Calculated properties

cesium thallium phosphide (Cs2TlP) (space group Imm2) | DFT-HSE06 | theoretical bandgap energy: 0.9 eV
rubidium copper gold arsenide (Rb4CuAuAs2) (space group C2/m) | DFT-HSE06 | theoretical bandgap energy: 1.7 eV
rubidium cerium terbium sulfide (Rb3Ce2TbS6) (space group C2/m) | DFT-HSE06 (remark: 4f levels left out) | theoretical bandgap energy: 2.9 eV
BaZn2(SeO3)2Cl2 (space group R-3m) | DFT-HSE06 | theoretical bandgap energy: 5.7 eV